Computed values

DD-RSH-CAM gives Se on O's site in tetragonal BaTiO3 (P4mm) (on the 1b site with 2 Ti neighbours at a mean 2.05 Å) (remark: the perfect host is probably unstable at 0 K) a nearest-neighbour Se–O distance, charge state +4 of 1.74 angstrom, an off-centre displacement of the Se atom at charge +4 of 0.99 angstrom, a nearest-neighbour Se–O distance, charge state +2 of 1.84 angstrom, an off-centre displacement of the Se atom at charge +2 of 0.14 angstrom, a nearest-neighbour Se–Ti distance, charge state 0 of 2.36 angstrom and an off-centre displacement of the Se atom at charge 0 of 0.11 angstrom. r2SCAN predicts that Se_O in ferroelectric lithium tantalate has a nearest-neighbour Se–O distance, charge state +4 of 1.81 angstrom, an off-centre displacement of the Se atom at charge +4 of 1.61 angstrom, a nearest-neighbour Se–O distance, charge state +2 of 1.87 angstrom, an off-centre displacement of the Se atom at charge +2 of 0.73 angstrom, a nearest-neighbour Se–Li distance, charge state 0 of 2.26 angstrom and an off-centre displacement of the Se atom at charge 0 of 0.45 angstrom.